DFT results

Ge3Si3N8 (C2), -0.8% biaxial strain in the (001) plane
functional: GGA-PBEsol
calculated energy gap: 2.99 eV

In2NI (P-6m2)
functional: SCAN
remark: doubtful: it includes the strain energy of another functional's geometry
heat of formation: 0.08 eV per atom